* hydroxylated monoclinic HfO₂(-111) surface (2.3 terminal OH/nm², 2.3 bridging OH/nm²), Hf atom (bonded to 4 N, and to O of the surface) of intact adsorbed Hf(NEt2)4, adsorbed at a surface density of 0.57 × 10¹⁴ per cm²: r2SCAN+rVV10 (remark: at best metastable, as a reacted form is lower) length of the shortest hafnium–nitrogen bond 2.07 Å, longest Hf-N bond distance 2.12 Å, hafnium–oxygen bond distance to the surface 2.30 Å, z coordinate relative to the highest non-hydrogen atom of the slab without adsorbate 2.4 Å